Q: What does TM give for PdCo₃Ti₄ (R-3m)?
A: The mean density of states in a window of roughly ±0.4 eV centred on E_F is 1.026 states/eV per atom, the spin polarisation in the vicinity of the Fermi level is 18.50 % and the maximum site-projected spin moment is 1.184 μ_B.

Task: estimate the vdW-DF2 result for Ba3In2Ge4 (C2/m).
Answer: mean density of states in a window of roughly ±0.4 eV centred on E_F 0.232 states/eV per atom